DFT results

BaVF₆ (space group R3̄m) / DFT-LDA / highest spin magnetic moment among all atomic sites: 0.922 Bohr magnetons